Computed values

We ran r²SCAN+SOC on a (100)-oriented surface of ytterbium copper arsenide YbCuAs<sub>2</sub> [P4/nmm, No. 129] (3.9 Å film) (remark: doubtful) and found that its work function Φ is 4.55 eV.

When the (100) surface of HfMoO4 [Cmmm] (13.4 Å film) is calculated with r2SCAN, the work function Φ is 5.20 eV.

When a (100)-oriented surface of Co-Ni-Cu compound CoNi<sub>3</sub>Cu<sub>2</sub> [Pmn2<sub>1</sub>, No. 31] (3.7 Å film) is calculated with HSE06 (remark: doubtful), the work function Φ is 4.28 eV.

We ran HSE12s on a (001)-oriented surface of Zr-Rh-Au compound Zr<sub>2</sub>RhAu<sub>6</sub> [C2/m, No. 12] (12.5 Å film) and found that its work function Φ is 4.66 eV.

We ran HSE06 on a (10-10)-oriented surface of Ni-Au-In compound NiAuIn<sub>2</sub> [P-3m1, No. 164] (3.6 Å film) (remark: doubtful) and found that its work function Φ is 3.90 eV.

We ran r2SCAN on a (110)-oriented surface of cesium technetium bromide Cs<sub>2</sub>TcBr<sub>6</sub> [Fm-3m, No. 225] (14.8 Å film) and found that its work function Φ is 5.54 eV.

When a (101)-oriented surface of Zr-Co-Ag compound Zr<sub>4</sub>CoAg [P4/mcc, No. 124] (6.2 Å film) is calculated with HSE06 (remark: doubtful: the k-mesh, or the interpolation on it, may be too coarse), the work function Φ is 3.42 eV.

We ran HISS on a (110)-oriented surface of V-Cr compound V<sub>4</sub>Cr<sub>5</sub> [I4/mmm, No. 139] (18.3 Å film) and found that its work function Φ is 4.96 eV.

When a (100) surface slab of calcium palladium nickel phosphide CaPdNiP<sub>2</sub> (about 8 Å thick, with Sr for the outermost Ca) is calculated with PBEsol, the work function Φ is 3.55 eV.

When a (010)-oriented surface of ordered CaGa<sub>1.5</sub>Al<sub>0.5</sub> [Cm, No. 8] (6.7 Å film) is calculated with r2SCAN, the work function Φ is 3.81 eV.

When a (100)-oriented surface of TaAsTe [Immm, No. 71] (5.4 Å film) is calculated with MGGAC, the work function Φ is 4.77 eV.

When a (10-11)-oriented surface of Ce<sub>2</sub>SeF<sub>4</sub> [R-3m, No. 166] (7.0 Å film) is calculated with PBEsol, the work function Φ is 4.82 eV.

We ran r²SCAN+D3(BJ) on a freestanding sheet of tantalum tungsten tin sulfide TaW<sub>2</sub>SnS<sub>8</sub> [Cm, No. 8] (1 layer) and found that its work function Φ is 5.96 eV.

We ran HSE06 on a (110)-oriented surface of Cr-Pd compound Cr<sub>3</sub>Pd<sub>2</sub> [I4/mmm, No. 139] (3.9 Å film) (remark: doubtful: the cells may be in different spin or electronic states, so their differences needn't come from the stated change) and found that its work function Φ is 4.92 eV.

When a (001)-oriented surface of Y-Ni-Sn compound YNi<sub>4</sub>Sn<sub>6</sub> [I-42m, No. 121] (9.3 Å film) is calculated with LDA, the work function Φ is 4.53 eV.

When a (001)-oriented surface of Ag-Cu compound AgCu<sub>3</sub> [Imma, No. 74] (14.8 Å film) is calculated with PBEsol, the work function Φ is 4.63 eV.